Computed values

Calculations on the surface step MoBr₂* + H* → MoBr* + HBr* on the (111) face of molybdenum with r2SCAN+rVV10//rev-vdW-DF2 (remark: the same calculation in rev-vdW-DF2 missed its lab check; probably too high; no saddle, and the path may rise further; the top lies below the separated reactants or products) yield an energy of the proposed path's top above the separately adsorbed reactants of 2.44 eV.
With r2SCAN+rVV10//rev-vdW-DF2, we obtain for the reaction RhCl(CO)2* + H* → Rh(CO)2* + HCl* on Rh(111) precovered with 11.9 H per nm² (1.01 nm² cell) (remark: the same calculation in rev-vdW-DF2 missed its lab check on clean surfaces' barriers; no saddle was found on the path; the slab's lower magnetic state isn't used) an energy of the proposed path's top above the separately adsorbed reactants of 1.66 eV.